Calculated properties

r2SCAN+D3(BJ)-ATM predicts that a neutral Li interstitial in Fr2GeAs2 (space group C2/c) (30-atom cell, from the pure elements) has a formation enthalpy of 0.50 eV. r2SCAN+D3(BJ) predicts that a neutral Te vacancy (site 3 of 4) in Hf₃Zr₂S₆Te₄ (space group P1) (vs. pure elements, 30 atoms/cell) has a formation enthalpy of 3.00 eV. DFT (PBEsol) predicts that a neutral At vacancy (2-fold site) in HfAt₄ (space group P1̄) (30-atom host supercell, Hf-rich regime) (remark: doubtful: it includes the strain energy of another functional's geometry) has a formation enthalpy of 1.70 eV. MACE-MPA-0 (machine-learned potential) predicts that a neutral Zr vacancy in Zr₆AuSn intermetallic (space group Pm3̄) (vs. pure elements, 32 atoms/cell) has a formation enthalpy of 1.91 eV. r2SCAN+rVV10 predicts that a neutral Ga antisite on the Cr site in chromium iron gallium nitride Cr₂FeGaN (space group P4/mmm) (vs. pure elements, 30 atoms/cell) (remark: doubtful: the cells may differ in a second way, such as a distortion that only some of them made, so their differences needn't come from the stated change) has a formation enthalpy of 1.55 eV. HSE06 hybrid DFT predicts that a neutral Ta interstitial in Ta3RuSe8 (space group Cm) (24-atom cell, from the pure elements) (remark: doubtful: it includes the strain energy of another functional's geometry) has a formation enthalpy of 0.13 eV. DFT-LDA gives a neutral Si vacancy (site 3 of 11) in Sn2GeSi11 (space group Cm) (42-atom cell, from the pure elements) (remark: doubtful: it includes the strain energy of another functional's geometry) a formation enthalpy of 1.39 eV. vdW-DF-cx gives a neutral Ga vacancy (site 4 of 5) in Ga5AlAs3Sb3 (space group Cm) (36-atom cell, from the pure elements) (remark: doubtful: it includes the strain energy of another functional's geometry) a formation enthalpy of 2.43 eV. HSE06 hybrid DFT predicts that a neutral O vacancy in ceria (CeO₂) (space group Fm3̄m) (48-atom host supercell, O-rich regime) (remark: doubtful: it includes the strain energy of another functional's geometry) has a formation enthalpy of 4.39 eV. DFT (PBEsol) gives a neutral Rh antisite on the Co site in RhCo₃ intermetallic (space group P6₃/mmc) (24-atom host supercell, Co-rich regime) a formation enthalpy of 0.04 eV. r2SCAN+rVV10+SOC gives the neutral C interstitial in RuAl₁₂ intermetallic (space group Im3̄) (26-atom host supercell, Al-rich regime) (remark: doubtful: it includes the strain energy of another functional's geometry) a formation enthalpy of 1.71 eV. PET-OMat-S+D3(BJ) (machine-learned potential) predicts that a neutral As vacancy in Hg₃As₂Cl₂ (space group P1̄) (vs. pure elements, 35 atoms/cell) has a formation enthalpy of 0.85 eV. DFT (PBEsol) predicts that a neutral Ga self-interstitial in calcium gallium germanide Ca₂Ga₇Ge (space group P4̄m2) (vs. pure elements, 30 atoms/cell) has a formation enthalpy of 1.88 eV. SevenNet-l3i5 (machine-learned potential) gives the neutral O interstitial in Y₃Pt₁₂Sn intermetallic (space group P4/mmm) (vs. pure elements, 32 atoms/cell) a formation enthalpy of 0.32 eV. PET-OMat-S (machine-learned potential) predicts that the neutral C interstitial in BaMgIn₃ intermetallic (space group I4mm) (vs. pure elements, 25 atoms/cell) has a formation enthalpy of 2.76 eV. DFT (PBEsol) gives a neutral Ta antisite on the W site in tantalum tungsten molybdenum silicide TaWMoSi₆ (space group I4mm) (vs. pure elements, 36 atoms/cell) a formation enthalpy of -0.19 eV. MS-PBEl gives a neutral H interstitial in KInW2O8 (space group P-3m1) (36-atom cell, from the pure elements) (remark: doubtful: it includes the strain energy of another functional's geometry) a formation enthalpy of 1.83 eV. PET-OMAD-S (machine-learned potential) predicts that a neutral Al-on-Rh antisite (site 1 of 2) in Rh3CuAl4 (space group Pmmm) (32-atom cell, from the pure elements) has a formation enthalpy of 2.25 eV. HSE06 hybrid DFT predicts that a neutral Ti vacancy (site 2 of 4) in Ti₃NbC₂N₂ (space group Pm) (vs. pure elements, 32 atoms/cell) (remark: doubtful: it includes the strain energy of another functional's geometry) has a formation enthalpy of 4.46 eV. rev-vdW-DF2 gives a neutral Rh vacancy in LaRhGa₆ intermetallic (space group P4/mmm) (vs. pure elements, 32 atoms/cell) (remark: doubtful: it includes the strain energy of another functional's geometry) a formation enthalpy of 2.07 eV. rVV10 gives a neutral In vacancy in InHS (space group P-1) (24-atom cell, from the pure elements) a formation enthalpy of 2.68 eV. r2SCAN meta-GGA gives a neutral S vacancy in silver sulfide AgS₂ (space group Pa3̄) (24-atom host supercell, S-rich regime) a formation enthalpy of 1.24 eV. DFT-LDA gives a neutral S vacancy (next to 1 Cd and 3 Zn) in Cd2Zn4S3Te3 (space group P3m1) (48-atom cell, from the pure elements) (remark: doubtful: it includes the strain energy of another functional's geometry) a formation enthalpy of 3.19 eV. DFT (PBEsol) gives a neutral Al antisite on the Ru site (site 2 of 2) in Ru₂CoAl₃ intermetallic (space group P4/nmm) (vs. pure elements, 24 atoms/cell) a formation enthalpy of 0.27 eV.